Calculated properties

## gaseous nitric acid (HNO3), O atom (bonded to H and N), isolated gas-phase molecule
PBEsol ΔSCF on r2SCAN+rVV10 geometries results
core-level O 1s binding energy (from the vacuum level, calibrated to one measured line): 541.12 eV
core-level O 1s binding-energy shift (relative to O bonded to 2 H in gaseous H2O): 1.22 eV

## amorphous In-Ga-Zn-O (In:Ga:Zn = 2:1:3), In atom (neighbours O at 2.13, 2.14, 2.21 and 2.23 Å; nearest metal Zn at 3.04 Å; 2.05 Å from the defect) with the most spin in its sphere at an O vacancy (charge +1; the missing O was bonded to 2 In and 2 Zn; nearest metals Zn at 2.0 Å, In at 2.0 Å, In at 2.4 Å, Zn at 2.8 Å and In at 3.4 Å)
r2SCAN results
remark: not checked against measurements; a learned potential made the glass; it may ionize in a larger cell; this method's Ga and In couplings were 30 to 70% too small in two measured radicals; the isotropic part lacks core polarization; this form is never the stable one in HSE06
isotropic ¹¹⁵In hyperfine coupling: 4099 MHz
principal ¹¹⁵In hyperfine value (smallest in size): 4033 MHz
principal ¹¹⁵In hyperfine value (middle in size): 4035 MHz
principal ¹¹⁵In hyperfine value (largest in size): 4229 MHz

## H loss from cyclic C(CH₂CH₃)(SiH₃)CHCHCHCH* to cyclic C(CH₂CH₃)(SiH₂)CHCHCHCH* and adsorbed H on Si-terminated NiSi₂(111)
harmonic transition-state theory on optB88-vdW//rev-vdW-DF2 results
remark: the same calculation in rev-vdW-DF2 missed its lab check on barriers
log10 of the forward rate constant in s⁻¹ (200 °C): 2.4
log10 of the forward rate constant in s⁻¹ (300 °C): 4.5
log10 of the forward rate constant in s⁻¹ (400 °C): 6.0
log10 of the backward rate constant in s⁻¹ (300 °C, per site at unit coverages): -0.6
log10 of the reaction probability per collision from the gas (300 °C): -6.0

## gas-phase oxidative addition Ru(chd)(CO)2 + H2O → RuH(chd)(OH)(CO)2, chd: 1,3-cyclohexadiene
transition-state theory with Eckart tunneling on ωB97M-V//ωB97X-D3(BJ) results
remark: this method missed its lab check on rates; part of the path wasn't followed, so the barrier may be higher; may be far slower at low pressure
log10 of the reaction probability per collision (100 °C, high-pressure limit): -18.2
log10 of the reaction probability per collision (200 °C, high-pressure limit): -15.3
log10 of the reaction probability per collision (300 °C, high-pressure limit): -13.4
log10 of the reaction probability per collision (400 °C, high-pressure limit): -12.1

## α-quartz silicon dioxide [#154], interstitial H next to Al replacing Si (Hᵢ–Al_Si), charge +1, spin 1/2, about C1 symmetry, nucleus: O with 1 Si at 1.61 Å and 1 Al at 1.69 Å, 2.65 Å from the atom with the most spin
HSE06 results
remark: HSE06, which gave the structure, may spread the hole too far
principal ¹⁷O hyperfine value (smallest in size): 24.6 MHz
principal ¹⁷O hyperfine value (middle in size): 25.4 MHz
principal ¹⁷O hyperfine value (largest in size): -95.8 MHz
core-polarization part of the isotropic ¹⁷O hyperfine coupling: 33.8 MHz

## gallium arsenide, As-site Br, [defect] = 1×10²⁰ cm⁻³, q = +2, ignoring scattering from mobile carriers
r2SCAN + T-matrix and Boltzmann transport results
remark: this method missed its lab check on dopants that give free carriers; the defect's scattering is probably a little low
reduction of the lattice thermal conductivity at 300 K: 42 %
added thermal resistivity at 300 K: 17 m K/kW

## a-InGaZnO₄, O atom (bonded to 1 In, 1 Ga and 1 Zn; 3.45 Å from the defect) at an O vacancy (charge +2; the missing O was bonded to 1 Ga and 2 Zn; nearest metals Zn at 2.6 Å, Zn at 2.8 Å, Zn at 2.9 Å, Ga at 2.9 Å and Ga at 3.5 Å)
r2SCAN results
remark: such values missed their lab check; a learned potential made the glass
quadrupole coupling C_Q of ¹⁷O: 4.48 MHz
field-gradient asymmetry η: 0.40

## Si(100)-(2×1), with one Cl on each dimer atom, reaction SiCl4 → SiCl3* + Cl* (opening one of the surface's Si-Si bonds), 1.18 nm² cell, gas at 10 Pa
transition-state theory on rev-vdW-DF2//r2SCAN+rVV10 results
remark: this method missed its lab check on sticking probabilities; the product can fall back, so it assumes a further step that takes 1 s
log10 of the net rate per site in s⁻¹, ignoring competing reactions (150 °C): -39.5
log10 of the net rate per site in s⁻¹, ignoring competing reactions (250 °C): -31.9
log10 of the net rate per site in s⁻¹, ignoring competing reactions (350 °C): -27.7
log10 of the net rate per site in s⁻¹, ignoring competing reactions (450 °C): -25.6

## isolated neutral O–Fe atom pair, lowest electronic state found, relative to the separated-atom limit
scalar-relativistic LDA results
remark: not checked against measurements
interaction energy (0.125 Å apart): 10126.7 eV
interaction energy (0.15 Å apart): 7339.3 eV
interaction energy (0.2 Å apart): 4170.4 eV
interaction energy (0.25 Å apart): 2572.3 eV
interaction energy (0.3 Å apart): 1700.5 eV
interaction energy (0.35 Å apart): 1183.7 eV

## ordinary oxygen site in the vicinity of the interface of amorphous HfO₂ on amorphous InGaZnO₄, 4.1 Å into the amorphous InGaZnO4 from interface 2, total charge +1, reaction: O-H → H on another O, sought towards the channel's middle
HISS + transition-state theory with a kT/h prefactor results
remark: one path at one site in one model; not checked against measurements
log10 of the zero-point-corrected forward rate per second (at 125 °C): 4.9
log10 of the zero-point-corrected forward rate per second (at 400 °C): 8.4

## separation of the isolated, weakly bound cluster anion CHCl₃⁻ into CHCl₂ and Cl⁻
ωB97M-V//ωB97X-D3(BJ) results
remark: not checked against measurements
dissociation energy at 0 K: 0.56 eV

## N in place of O at the 180° domain wall on (010) in polar orthorhombic (Pca21) Hf0.5Zr0.5O2, with the tetragonal pattern kept and the polar layers in register, cations ordered in planes that alternate along c, at +1% biaxial strain across the polar axis, charge -1, defect at (0.25, 0.75, 0.25) of the non-polar parent's cell, 3-fold O site, one defect per 53 Å² of wall, wall moving with oxygen staying in its cation tetrahedron
PBEsol on r2SCAN+rVV10 geometries results
remark: not checked against measurements
barrier for the same area of wall without the defect: 0.179 eV

## gas-phase reaction Co(C5Me5)2 → Co(C5Me5) + C5Me5
ωB97M-V//PBE0-D3(BJ) results
remark: not checked against measurements; a ground state's spin is unsure
bond dissociation enthalpy at 298 K: 378.9 kJ/mol
Gibbs energy of reaction at 298 K and 1 bar: 314 kJ/mol
Gibbs energy of reaction at 500 K and 1 bar: 269 kJ/mol
Gibbs energy of reaction at 700 K and 1 bar: 224 kJ/mol

## Al-doped monoclinic HfO₂ (P21/c) with Al on 18.8% of cation sites and charge-compensating vacancies on 4.69% of O sites, zero stress, one Hf₂₆Al₆O₆₁ special quasirandom structure (SQS)
r2SCAN results
mean static permittivity (at fixed strain): 16.7
lowest principal static permittivity (at fixed strain): 14.8
middle principal static permittivity (at fixed strain): 17.3
highest principal static permittivity (at fixed strain): 18.0

## insertion channel of the gas-phase SiH₂ + SiCl(CH₃)₃ reaction leading to CH₃SiH₂SiCl(CH₃)CH₃
transition-state theory with Eckart tunneling on ωB97M-V//ωB97X-D3(BJ) results
remark: this method missed its lab check on rates; may be far slower at low pressure
log10 of the rate constant in cm³ molecule⁻¹ s⁻¹ (100 °C, high-pressure limit): -19.8
log10 of the rate constant in cm³ molecule⁻¹ s⁻¹ (200 °C, high-pressure limit): -18.6
log10 of the rate constant in cm³ molecule⁻¹ s⁻¹ (300 °C, high-pressure limit): -17.8
log10 of the rate constant in cm³ molecule⁻¹ s⁻¹ (400 °C, high-pressure limit): -17.2

## reaction Al(acac)* → Al* + acac* on Al-terminated θ-CuAl2(001) precovered with 10.9 O per nm², 1.46 nm² cell, acac: acetylacetonate
rev-vdW-DF2 results
remark: this method missed its lab check on clean surfaces' barriers; the layer has a lower arrangement that the search missed; the saddle has no imaginary mode on a rigid slab; the surface itself rearranges; counts from the reactant's rearranged layer; the top may be too high, as its layer is in a higher form than the reactant's; may include a further rebuilding of the surface; the barrier may be too low, as DFT didn't follow the whole path
energy of the transition state less that on the clean surface, both relative to the gas: 0.80 eV

## dinickel silicide [#62], F at a vacancy trap on the Ni sublattice, energetically most favorable Ni site, F adjacent to 1 Si
r2SCAN results
vibrational energy ħω of F in the fixed host (lowest of three modes): 22 meV
vibrational energy ħω of F in the fixed host (middle of three modes): 28 meV
vibrational energy ħω of F in the fixed host (highest of three modes): 58 meV

## Hf₀.₅Zr₀.₅O₂:Ga,F (antipolar Pbca, Ga = 3.12% of cations, F = 1.56% of anions), zero stress, one Zr₁₆Hf₁₅GaO₆₃F special quasirandom structure (SQS)
HSE06 on r2SCAN+rVV10 geometries results
remark: not checked against measurements
highest filled level relative to the polar Pca21 phase's (aligned at the anions): -0.11 eV
lowest empty level relative to the polar Pca21 phase's (aligned at the anions): -0.19 eV

## C dangling bond (backed by three Si) near the interface of nitrided SiO2 on 4H-SiC(11-20), site 0.8 Å into 4H-SiC from slab interface 1
HISS results
remark: one site in one model; the same calculation in HSE06 failed its lab check
effective correlation energy U (charge 0): 2.41 eV

## a shorted capacitor of wurtzite Al0.67Sc0.33N (0001) between Ti-ended TiC(111) electrodes, 8 cation planes thick, ordered alloy with zigzag chains of the rarer cation, rock-salt TiC strained to fit the film, abrupt single-domain model, planes counted from the interface that the polarization points away from
r2SCAN+rVV10 results
remark: not checked against measurements; the electrode is strained by up to 7.1%
out-of-plane polar cation-anion offset in cation plane 1: 0.51 Å
out-of-plane polar cation-anion offset in cation plane 2: 0.49 Å
out-of-plane polar cation-anion offset in cation plane 3: 0.49 Å
out-of-plane polar cation-anion offset in cation plane 4: 0.49 Å
out-of-plane polar cation-anion offset in cation plane 5: 0.50 Å
out-of-plane polar cation-anion offset in cation plane 6: 0.49 Å

## amorphous Ta2O5 with 4.7 OH per nm², reaction O-H* + Si(nPr)(OMe)3 → O-Si(nPr)(OMe)2* + MeOH (Si(nPr)(OMe)3 = trimethoxy(propyl)silane), 1.27 nm² cell
ωB97M-V//r2SCAN+rVV10 results
remark: not checked against measurements; one patch of a glass that a learned potential made; other bonds change too; the slab has a lower form
reaction energy (from the separated reactants to the adsorbed products): -1.91 eV
reaction energy (from the separated reactants to the separated products): -1.14 eV
desorption energy of the gaseous product: 0.77 eV

## H-covered 4H-SiC(0001), neutral N atom on C's site, surface supercell of 0.98 nm²
r2SCAN+rVV10 results
remark: this method missed its lab check
segregation energy from the sixth atomic layer to the second atomic layer (negative if favourable): -0.08 eV
segregation energy from the sixth atomic layer to the fourth atomic layer (negative if favourable): 0.08 eV

## bixbyite indium sesquioxide, Ga replacing In (GaIn), S₆ site of the In sublattice, net charge +2, 1x10^20 defects per cm^3, ignoring scattering by free electrons and holes
PBEsol (partly with r2SCAN force constants) + T-matrix and Boltzmann transport results
remark: the same calculation in r2SCAN missed its lab check on dopants that give free carriers; the defect's scattering is probably a little low; rough, as an atom is too loosely held to be harmonic
lattice thermal conductivity at 300 K (with only the defect's force-constant change): 8.78 W/(m K)

## ligand-exchange equilibrium [Si(OH)₄] + C₇H₆O₃ ⇌ [Si(C₇H₅O₃)(OH)₃] + H₂O in water, ligand, in any protonation state: salicylate
LC-ωPBE-D3(BJ)/SMD//B3LYP-D4 with no outer waters results
remark: not checked against measurements, and ωB97M-V/SMD's mean absolute error on binding constants is 8.1 log units
log10 of the equilibrium constant at 25 °C: -3.1